DFT results

BaPbHf2O6 (P4/mmm) by MACE-MPA-0 (machine-learned potential) (remark: without LO-TO splitting) → highest phonon wavenumber at q = 0 (without LO–TO splitting) 737 cm⁻¹